Task: estimate the DFT (r2SCAN) result for an O atom (bonded to 3 In and 1 Zn; 3.67 Å from the defect) at interstitial H (charge +1; as a hydroxyl; nearest metals In at 2.6 Å, In at 2.7 Å, In at 2.9 Å, In at 3.0 Å and In at 3.2 Å) in amorphous In-Zn-O with In:Zn = 5:1 (remark: such values missed their lab check; a learned potential made the glass).
Answer: electric quadrupole coupling constant C_Q of the O-17 nucleus -2.15 MHz and quadrupolar asymmetry parameter η_Q 0.89

Q: What does DFT (r2SCAN) give for an O atom (bonded to 3 In and 1 Ga; to 2 In and 1 Ga without the defect; 3.64 Å from the defect) at interstitial H (charge +1; as a hydroxyl; nearest metals Zn at 2.4 Å, In at 2.6 Å, In at 2.7 Å, Zn at 2.8 Å and Ga at 2.9 Å) in a-In–Ga–Zn–O with cation ratio In:Ga:Zn = 2:2:1 (remark: such values missed their lab check; a learned potential made the glass; the sign means little, as η is near 1)?
A: The electric quadrupole coupling constant C_Q of the O-17 nucleus is -2.19 MHz and the quadrupolar asymmetry parameter η_Q is 0.90.

Q: What does LAK on r²SCAN geometries give for an O atom (bonded to 3 In and 1 Zn; 3.65 Å from the defect) at interstitial H (charge +1; as a hydroxyl; nearest metals Zn at 2.2 Å, Zn at 2.3 Å, In at 2.7 Å, In at 2.7 Å and In at 2.8 Å) in a-In–Ga–Zn–O with cation ratio In:Ga:Zn = 4:1:1 (remark: such values missed their lab check; a learned potential made the glass; includes a lasting rearrangement of the glass; the sign means little, as η is near 1)?
A: The electric quadrupole coupling constant C_Q of the O-17 nucleus is 1.26 MHz.

Task: estimate the DFT (r2SCAN) result for an O atom (bonded to 4 Zn; 2.79 Å from the defect) at an O vacancy holding one H (charge -1; as H on metal; the missing O was bonded to 1 Ga and 3 Zn; nearest metals Zn at 1.4 Å, Zn at 1.9 Å, Zn at 2.0 Å, Ga at 2.3 Å and Zn at 3.3 Å) in amorphous Ga-Zn oxide (Ga:Zn = 1:5) (remark: such values missed their lab check; a learned potential made the glass; it may ionize in a larger cell; metals trap two of the electrons, and in HSE06 such forms are almost never as stable as charge +1).
Answer: electric quadrupole coupling constant C_Q of the O-17 nucleus 1.65 MHz and quadrupolar asymmetry parameter η_Q 0.18

Task: estimate the DFT (r2SCAN) result for an O atom (bonded to 1 In, 1 Ga and 2 Zn; 3.86 Å from the defect) at interstitial H (charge -1; as a hydroxyl; nearest metals Zn at 2.4 Å, Zn at 2.5 Å, Zn at 2.6 Å, In at 3.3 Å and Ga at 3.4 Å) in low-density amorphous structure of InGaZnO4 at 5.53 grams per cubic centimetre (remark: such values missed their lab check; a learned potential made the glass; it may ionize in a larger cell; metals trap two of the electrons, and in HSE06 such forms are almost never as stable as charge +1; includes a lasting rearrangement of the glass).
Answer: electric quadrupole coupling constant C_Q of the O-17 nucleus -0.87 MHz and quadrupolar asymmetry parameter η_Q 0.82

Q: What does LAK on r²SCAN geometries give for an O atom (neighbours Ga at 1.86 Å (which has 4 O), Ga at 1.91 Å (5 O), Ga at 1.98 Å (4 O); 2.23 Å from the defect) at an O vacancy holding one H (charge +1; as H on metal; the missing O was bonded to 3 Ga; nearest metals Ga at 1.8 Å, Ga at 2.0 Å, Ga at 2.3 Å, Zn at 3.2 Å and Ga at 3.3 Å) in amorphous Ga-Zn-O with Ga:Zn = 2:1 (remark: such values missed their lab check; a learned potential made the glass)?
A: The electric quadrupole coupling constant C_Q of the O-17 nucleus is 5.41 MHz and the quadrupolar asymmetry parameter η_Q is 0.53.

Task: estimate the HSE06 on r²SCAN geometries result for an O atom (bonded to 2 In and 2 Zn; 3.62 Å from the defect) at an O vacancy (charge +2; the missing O was bonded to 3 In and 2 Zn; nearest metals In at 2.5 Å, In at 2.5 Å, Zn at 2.5 Å, In at 2.6 Å and Zn at 2.7 Å) in amorphous In-Zn-O with In:Zn = 1:5 (remark: such values missed their lab check; a learned potential made the glass; the sign means little, as η is near 1).
Answer: electric quadrupole coupling constant C_Q of the O-17 nucleus 3.01 MHz

Task: estimate the DFT (r2SCAN) result for an O atom (bonded to 1 In and 2 Ga at 1.84 to 2.16 Å) in amorphous In-Ga oxide (In:Ga = 1:1) (defect-free, quenched sample 4) (remark: such values missed their lab check; a learned potential made the glass).
Answer: electric quadrupole coupling constant C_Q of the O-17 nucleus 3.96 MHz and quadrupolar asymmetry parameter η_Q 0.67